Computed values

V$_\text{N}^{0}$ (next to 1 In, 4 Sc and 1 Y) in YSc$_2$InN$_4$ (C2/m, no. 12) (relative to the pure elements, supercell of 32 atoms) was studied in SevenNet-0+D3(BJ) (machine-learned potential), where its E$_{form}$ equals 3.6 eV.

Within MACE-MPA-0 (machine-learned potential), v$_\text{Cd}^{0}$ in ilmenite CdSnO$_3$ (R-3, no. 148) (relative to the pure elements, supercell of 40 atoms) is found to have an E$_{form}$ of 4.2 eV.

Within r2SCAN, a neutral Sc-on-Pt antisite (5-fold site) in La2ScPt3Si4 (P-4m2) (30-atom cell, from the pure elements) is found to have an E$_{form}$ of 2.8 eV.

Within PBEsol, Ga$_\text{In}^{0}$ in ordered In$_{0.4}$Ga$_{0.6}$N (Imm2, no. 44) (relative to the pure elements, supercell of 30 atoms) is found to have an E$_{form}$ of -1.1 eV.